{"compound": "zirconium carbide", "space_group": "Fm-3m", "system": "Cr_Zr", "method": "r²SCAN", "Cr Bader charge [e]": 1.34, "local magnetic moment on Cr [μ_B]": 2.46, "Ω_rel [Å3]": -6.2, "shortest chromium-carbon distance [Å]": 2.32}
{"compound": "IrSi", "space_group": "Pnma", "system": "Cr migration by the vacancy mechanism, on Ir's site, paired with a vacancy of Ir, axes b < a < c", "method": "r²SCAN", "q_Bader(Cr) at the transition state [e]": 0.76, "local magnetic moment on Cr in the transition state [μ_B]": 2.87, "saddle-point relaxation volume [Å3]": 8.6, "shortest Cr–Si separation in the transition-state geometry [Å]": 2.29, "shortest Cr–Ir separation in the transition-state geometry [Å]": 2.49}